crystal, functional, result
gas-phase reaction WOCl4 + HF → WOFCl3 + HCl, CCSD(T)//PBE0-D3(BJ), enthalpy of reaction at 298 K -18.0 kJ mol⁻¹
protonolysis reaction Zn(C2H5)2 + (CH3)2NNH2 → Zn(CH3N(CH3)NH)(C2H5) + C2H6 in the gas phase, ωB97M-V//ωB97X-D3(BJ), "ΔH_rxn at 298 K -50.3 kJ mol⁻¹; ΔG_rxn (100 °C, 1 bar) -43.5 kJ mol⁻¹; ΔG_rxn (200 °C, 1 bar) -41.1 kJ mol⁻¹; ΔG_rxn (300 °C, 1 bar) -38.6 kJ mol⁻¹; ΔG_rxn (400 °C, 1 bar) -36.1 kJ mol⁻¹"